Computed values

rubidium lithium fluoride (RbLi₂F₃) (#139)
functional: r²SCAN
average volume per atom: 12.0 Å³ per atom